{"formula": "MoFeIr6", "sg": "P4/mmm", "case": "neutral Mo vacancy, 32-atom cell", "xc": "PBEsol", "remark": "not the ground state", "N(E) within ~0.4 eV of E_F [states/eV per atom]": 0.927, "spin polarisation in the vicinity of the Fermi level [%]": 10.82, "maximum local spin moment [μ_B]": 2.717}